Compound & Space group & Theory & Specific heat capacity at constant volume c_V (T = 298 K) [J/g·K] \\
\hline
Cu2 Na2 O11 Si4 & P-1, #2 & DFT-r2SCAN & 0.693 \\